Simulation summary

cubic W in Im-3m, No. 229 (pure shear stress on the (110) plane in the [1-10] direction) was studied in r2SCAN, where its length of the most stretched W–W bond at 15.8% shear strain equals 3.451 angstrom, its length of the most stretched W–W bond at 17.5% shear strain equals 3.485 angstrom, its length of the most stretched W–W bond at 19.2% shear strain equals 3.519 angstrom and its length of the most stretched W–W bond at 21% shear strain equals 3.553 angstrom.